According to r2SCAN+D3(BJ), carbon dioxide (No. 119) has a m$_{h}$* (harmonic average over directions) of 2.148 m_0.
At the revPBE+D3(BJ) level, cinnabar (mercury(II) sulfide) ((0001)-plane biaxial strain: -2%) shows a m$_{h}$* (harmonic average over directions) of 1.478 m_0, a total energy per atom referenced to zero strain of 2.716 meV atom⁻¹ and a mean biaxial stress (tension positive) of -1.015 GPa.
At the PBEsol level, Cs$_{2}$Pb$_{2}$Br$_{3}$I$_{3}$ (No. 47) (at 0.5 GPa) shows a m$_{h}$* (harmonic average over directions) of 0.108 m_0.
At the PBEsol level, MgVAsO$_{6}$ (No. 8) (at 4.5 GPa) (remark: doubtful) shows a m$_{h}$* (harmonic average over directions) of 3.373 m_0.
At the LDA level, KScHf$_{2}$O$_{6}$ (No. 38) shows a m$_{h}$* (harmonic average over directions) of 1.775 m_0.
According to r²SCAN, In$_{2}$AlAs$_{3}$ (No. 6) (+1.2% uniaxial deformation along [100]) has a m$_{h}$* (harmonic average over directions) of 0.119 m_0, a total energy per atom referenced to zero strain of 1.040 meV atom⁻¹ and a uniaxial stress (tension positive) of 1.067 GPa.
At the PBE level, LiBiSn2O6 (P4/mmm) (remark: doubtful) shows a m$_{h}$* (harmonic average over directions) of 1.622 m_0.
According to r2SCAN+D3(BJ), Sb4S3Se3 (P2/m) has a m$_{h}$* (harmonic average over directions) of 0.443 m_0.
According to LDA, a 2D sheet of bismuth(III) chloride (in-plane uniaxial ε = +1.6%, ⊥ shortest lattice translation, other dimensions kept constant) (remark: doubtful) has a m$_{h}$* (harmonic average over directions) of 3.889 m_0.
At the PBE level, SnSi6C7 (R3m) shows a m$_{h}$* (harmonic average over directions) of 0.616 m_0.
At the PBEsol level, ilmenite magnesium titanium trioxide (at 2.5 GPa) (remark: doubtful) shows a m$_{h}$* (harmonic average over directions) of 2.438 m_0.
According to PBE+D3(BJ), MoSSe (P3m1) (+1.5% biaxial strain in the (0001) plane, other dimensions held) has a m$_{h}$* (harmonic average over directions) of 0.798 m_0, a total energy per atom referenced to zero strain of 6.016 meV atom⁻¹ and a mean biaxial stress (tension positive) of 3.600 GPa.
At the PBEsol level, Mg$_{4}$ZnO$_{5}$ (No. 87) ((001)-plane biaxial strain: -2%) (remark: doubtful) shows a m$_{h}$* (harmonic average over directions) of 1.775 m_0.
At the rVV10 level, WMo$_{3}$Te$_{8}$ (No. 187) ([1$\bar{1}$00] axis strained by +3%, remaining dimensions unchanged) shows a m$_{h}$* (harmonic average over directions) of 1.416 m_0, a total energy per atom referenced to zero strain of 8.065 meV atom⁻¹ and a uniaxial stress (tension positive) of 3.138 GPa.
According to PBE, ScAlO3 (C2/m) (remark: doubtful) has a m$_{h}$* (harmonic average over directions) of 2.211 m_0.
At the PBEsol level, LuCuNBr (No. 156) (remark: doubtful) shows a m$_{h}$* (harmonic average over directions) of 2.072 m_0.
According to PBE, YAlO3 (R-3c) has a m$_{h}$* (harmonic average over directions) of 0.935 m_0.
According to PBEsol, Hf$_{3}$Sn$_{3}$N$_{8}$ (No. 166) (cell parameters taken from Hf$_{3}$Ge$_{3}$N$_{8}$) has a m$_{h}$* (harmonic average over directions) of 0.472 m_0.
At the PBEsol level, SrCaHf2O6 (Pmm2) (remark: doubtful) shows a m$_{h}$* (harmonic average over directions) of 1.753 m_0.
At the r²SCAN level, Mg$_{2}$SnTiO$_{6}$ (No. 25) (remark: doubtful) shows a m$_{h}$* (harmonic average over directions) of 1.899 m_0.
At the LAK level, tetragonal LuYAl2O6 (P4/mmm) (under 3 GPa pressure) shows a m$_{h}$* (harmonic average over directions) of 0.766 m_0.
At the PBE+D3 level, zinc-blende gallium monoarsenide (No. 216) (remark: doubtful: the gap is so narrow that the bands may be inverted) shows a m$_{h}$* (harmonic average over directions) of 0.049 m_0. When it is measured, the hole mass is 0.5 m_e (averaged).
According to PBEsol, TiSiC2 (P3m1) (remark: doubtful) has a m$_{h}$* (harmonic average over directions) of 1.831 m_0.
At the PBEsol level, Y$_{3}$GaO$_{6}$ (No. 36) (+1% uniaxial deformation along [001]) (remark: doubtful) shows a m$_{h}$* (harmonic average over directions) of 2.014 m_0.